Computed values

* bare Ru(0001) as against amorphous SiO2 with 4.1 × 10¹⁴ OH/cm², initial uptake of MoOF4 with no inhibitor, p_precursor = 10 Pa: transition-state theory on rev-vdW-DF2//r2SCAN+rVV10 (no better than guessing on published processes) (remark: this method missed its lab check on sticking probabilities; first steps on ideal surfaces, not a film's selectivity; one patch of a glass that a learned potential made; the limits are for a further step that takes 1 s or no time; the slab has a lower form; this approach missed its lab check on selectivity; uptake on Ru(0001) may be too high) lower estimate of log10 of the relative uptake rate, Ru(0001) vs. SiO2, at T = 400 °C -1.1, lower estimate of log10 of the relative uptake rate, Ru(0001) vs. SiO2, at T = 550 °C -3.1, upper limit of the common logarithm of the uptake rate on Ru(0001) divided by that on SiO2, 400 °C 1.5, upper limit of the common logarithm of the uptake rate on Ru(0001) divided by that on SiO2, 550 °C 2.1